DFT results

wurtzite aluminium nitride, aluminum-on-nitrogen antisite (Al_N), most stable geometry for each charge state by HSE06 (remark: not checked against measurements) -> ΔEf (q = 0) at a hydrostatic volume change ΔV/V0 = -1.5% 401 meV, ΔEf (q = 0) at a hydrostatic volume change ΔV/V0 = +1.5% -396 meV, E_form(ε_biax = -2%) − E_form(ε_biax = 0), (001) plane, q = 0 542 meV, strain-induced shift in formation energy for the lowest-energy defect orientation, uniaxial stress along [100], -1% strain, q = 0 99 meV, strain-induced shift in formation energy for the lowest-energy defect orientation, uniaxial stress along [100], +1% strain, q = 0 -114 meV
a-InGaZnO4 (cooling rate 3 K/ps), Ga atom (neighbours O at 1.82, 1.83 and 1.89 Å; H at 1.63 Å; nearest metal Ga at 3.11 Å; 1.63 Å from the defect) at an O vacancy holding one H (charge +1; as H on metal; the missing O was bonded to 1 Ga and 3 Zn; nearest metals Ga at 1.8 Å, Zn at 1.9 Å, Zn at 2.9 Å, Zn at 3.1 Å and Ga at 3.3 Å) by HSE06 ΔSCF on r²SCAN geometries (remark: not checked against measurements; a learned potential made the glass; includes a lasting rearrangement of the glass; without the cell's charged background, about 0.2 eV higher per unit of positive charge) -> Ga 2p XPS binding energy shift vs. the mean over Ga atoms in the defect-free film -0.06 eV
ethanethiol adsorbed on clean Co(0001), molecular adsorbate, areal density 1.19 nm⁻² by vdW-DF2 (remark: at best metastable, as a reacted form is lower in r2SCAN+rVV10) -> shortest S_ads–Co_surf bond distance 2.33 Å
transition state for gas-phase abstraction from ReF6 by atomic hydrogen to give ReF5 and HF, on the triplet surface by ωB97X-D3(BJ) -> length of the Re-F bond being cleaved 1.88 Å, Mayer bond order of the scissile rhenium–fluorine bond 0.89, forming H–F bond length 1.66 Å, Mayer bond order (MBO) of the H–F bond being formed 0.09
H-passivated Ge(100)-2×1 surface (one H per dimer atom) relative to amorphous SiO2 with 4.1 OH groups per nm², initial uptake of methylsilane with no inhibitor, precursor pressure of 10 Pa by transition-state theory on r²SCAN+rVV10 (no better than guessing on published processes) (remark: this method missed its lab check on sticking probabilities; first steps on ideal surfaces, not a film's selectivity; one patch of a glass that a learned potential made; the slab has a lower form; this approach missed its lab check on selectivity) -> log10 relative uptake rate (H-terminated Ge vs. SiO2, 400 °C) -3.5, log10 relative uptake rate (H-terminated Ge vs. SiO2, 500 °C) -2.9, log10 relative uptake rate (H-terminated Ge vs. SiO2, 600 °C) -2.4
hydrogen-terminated Si(001)-2×1 surface, reaction Si2H6(g) + H* → Si2H5* + H2(g) (exchange with a surface group; the molecule's Si atom gives one of its own H atoms to the leaving group, and takes the surface's) at a surface Si atom, 2.36 nm² surface cell by ωB97M-V//r²SCAN+rVV10 (remark: not checked against measurements) -> adsorption energy before reaction, E(adsorbed) − E(separated) -0.49 eV, ΔE_rxn from the separated reactants to the separated products -0.29 eV, reaction energy from separated reactants to adsorbed products, before desorption -0.37 eV, desorption energy of the gaseous product 0.08 eV
bare monoclinic HfO2(-111), N atom (bonded to 2 C and Hf) of intact adsorbed HfCp(NMe2)3, coverage 0.76 per nm² by HSE06 ΔSCF on r²SCAN+rVV10 geometries (remark: its lab check passed, but had no case like this) -> N 1s XPS binding energy referred to the vacuum level of the surface before adsorption and calibrated to a single measured peak 402.45 eV
Ru(0001) with an adlayer of F atoms, surface cell area 1.02 nm² by r²SCAN+rVV10//rev-vdW-DF2 (remark: at best metastable in rev-vdW-DF2; a forced packing, past saturation) -> adlayer formation energy per adsorbate at 21.6/nm², with gas-phase F2 as the reference state -2.16 eV
gaseous SnI3⁻, singlet, anion of: tin triiodide by ωB97X-D3(BJ) -> ω_harm (mode 1 of 6, numbered by increasing wavenumber) 46 cm^-1, ω_harm (mode 2 of 6, numbered by increasing wavenumber) 48 cm^-1, ω_harm (mode 3 of 6, numbered by increasing wavenumber) 64 cm^-1, ω_harm (mode 4 of 6, numbered by increasing wavenumber) 174 cm^-1, ω_harm (mode 5 of 6, numbered by increasing wavenumber) 174 cm^-1, ω_harm (mode 6 of 6, numbered by increasing wavenumber) 185 cm^-1
activated complex of the gas-phase reaction in which Si2H6 silylates AlCl3 to yield Al(SiH3)Cl2 and SiH3Cl, on the singlet potential energy surface by ωB97X-D3(BJ) -> imaginary frequency ν‡ (absolute value) 313 cm^-1, Σq_Hirshfeld (atoms of reactant 1) -0.22 e
cubic zinc-blende AlN with 4.17% of the cations substituted by Mg and 4.17% by Hf, fully relaxed, single Al44Mg2Hf2N48 SQS by r²SCAN+rVV10 -> mean Al charge state from Bader partitioning, positive for electron loss 2.49 e, mean Hf charge state from Bader partitioning, positive for electron loss 2.30 e, mean Mg charge state from Bader partitioning, positive for electron loss 1.69 e, mean N charge state from Bader partitioning, positive for electron loss -2.45 e
diamond (carbon), substitutional lithium (Li_C) by r2SCAN -> QTAIM charge of the Li atom with the defect in the +1 charge state 0.81 e, QTAIM charge of the Li atom with the defect in the -2 charge state 0.77 e, QTAIM charge of the Li atom with the defect in the -3 charge state 0.77 e
copper (Fm-3m, #225), unsupported 1.07-nm-thick nanosheet with (100) faces, made, 6 atomic layers thick, top surface covered by an ordered hydrogen overlayer at 7.8 atoms nm⁻² by r2SCAN -> relaxed interlayer distance between layers 1 and 2 from the top 1.813 Å, relaxed interlayer distance between layers 2 and 3 from the top 1.789 Å, relaxed interlayer distance between layers 3 and 4 from the top 1.794 Å
(2×1)-reconstructed Si0.5Ge0.5(100) surface with each dimer atom terminated by one fluorine atom, etch step (*GeF)(*Si)2SiF + HF(g) → (*Si)2SiF2 + *GeHF (HF breaking the Si-Ge dimer bond), initial d(Si–F) = 1.60 Å, d(Si–Si) = 2.35 and 2.36 Å, d(Si–Ge) = 2.47 Å at the reacting Si, 2.47 Å bond cleaved, 1.22 nm² supercell by transition-state theory on rev-vdW-DF2//r²SCAN+rVV10 (remark: r2SCAN+rVV10 missed its lab check on barriers; one random arrangement of the alloy) -> log10 of the rate of passage through the TS in s⁻¹ per free site from the gas-phase reactant at 1 Torr and 25 °C -10.1, log10 of the rate of passage through the TS in s⁻¹ per free site from the gas-phase reactant at 1 Torr and 250 °C -4.5, log10 of the rate of passage through the TS in s⁻¹ per free site from the gas-phase reactant at 1 Torr and 600 °C -1.4, decadic logarithm of the barrier-crossing rate constant in s⁻¹ from the adsorbed state at 25 °C -6.3, decadic logarithm of the barrier-crossing rate constant in s⁻¹ from the adsorbed state at 250 °C 1.9, decadic logarithm of the barrier-crossing rate constant in s⁻¹ from the adsorbed state at 600 °C 6.3
adsorbed SiHN(CH3)2 on Sc–Si-terminated ScSi(010) (lattice constants ordered c < a < b) by rev-vdW-DF2 (remark: this method missed its lab check; the program warned about an electronic state) -> E_form using CH4, NH3, SiH4 and H2 gases as references 0.30 eV
rocksalt magnesia, carbon replacing oxygen (C_O), charge +3, spin 1/2, about Cs symmetry, nucleus: C with 2 O at 1.43 Å and 4 Mg at 1.97 to 2.40 Å, part of the defect and with the most spin by r²SCAN on HSE06 geometries (remark: this charge is never the stable one; in a test radical the isotropic part was over 25% off the all-electron value) -> isotropic HFCC for ¹³C 167 MHz, dipolar ¹³C hyperfine coupling constant T (A∥ = a_iso + 2T) 79.3 MHz
isolated neutral Ti–In atom pair, head-on impact, CM-frame energies, lowest electronic state obtained by scalar-relativistic ωB97M-V (remark: not checked against measurements) -> closest-approach distance at 1 eV 2.169 Å, closest-approach distance at 3 eV 1.984 Å, closest-approach distance at 10 eV 1.705 Å, closest-approach distance at 30 eV 1.414 Å, closest-approach distance at 100 eV 1.103 Å, closest-approach distance at 300 eV 0.837 Å
freestanding anatase (I41/amd) TiO2 (001) slab with 6 cation layers, cell: 2×2, cell area: 57 Å², HCl uptake: 3 per face per cell by r²SCAN+rVV10 (remark: not checked against measurements; these methods wrongly put other TiO2 phases below rutile) -> ΔE vs. bulk rutile (P42/mnm) + free HCl at 0 K 26.6 meV per cation, energy of the parent bulk crystal relative to bulk rutile (P42/mnm) -4.3 meV per cation
wurtzite gallium(III) nitride (P6_3mc, #186), interstitial oxygen (O_i), total magnetic moment 1 μB for q = -1 and 0 μB for q = -2, metastable configuration at q = -1 by r2SCAN (remark: one charge is never the lowest (negative U)) -> total mass-weighted distortion ΔQ (-1/-2) 2.39 amu^½ Å, maximum ionic displacement between the -1 and -2 charge states 0.17 Å
amorphous In-Ga-Zn oxide (In:Ga:Zn = 2:2:1), In atom (bonded to 5 O at 2.08 to 2.18 Å), defect-free, quenched sample 4 by HSE06 on r²SCAN geometries (remark: such values missed their lab check, which had only other elements; a learned potential made the glass) -> C_Q (e²qQ/h) of ¹¹⁵In 241 MHz
α-aluminium oxide, tungsten replacing aluminum (W_Al), most stable geometry for each charge state by HSE06 (remark: the supercell may bias an open shell's anisotropy; not checked against measurements) -> minimum principal component of the elastic dipole tensor for q = 0 (positive = expansive) 13.9 eV, intermediate eigenvalue of the elastic dipole tensor in charge state 0 (positive for lattice expansion) 16.4 eV, largest principal value of the elastic dipole tensor in charge state 0 (positive for lattice expansion) 16.4 eV
amorphous indium gallium zinc oxide with an atomic ratio of In:Ga:Zn = 4:2:3, Zn atom (bonded to 4 O at 1.90 to 2.05 Å), pristine, quenched model 1 by HSE06 on r²SCAN geometries (remark: such values missed their lab check; a learned potential made the glass) -> ⁶⁷Zn quadrupolar coupling constant C_Q 23.3 MHz
gaseous MgHEt, name: ethylhydridomagnesium by B2GP-PLYP-D3(BJ)//ωB97X-D3(BJ) (remark: not checked against measurements; the ion is at best metastable) -> electron affinity E(optimized neutral) − E(optimized anion) 0.07 eV, vertical electron detachment energy of the anion 0.50 eV
Mn-doped Σ5 (310)[001] symmetric tilt grain boundary in bcc Mo, substitutional at Mo site, 3.19 solute atoms/nm² by PBEsol (remark: the functionals differ on the solute's moment) -> Mn solute magnetic moment 1.95 μ_B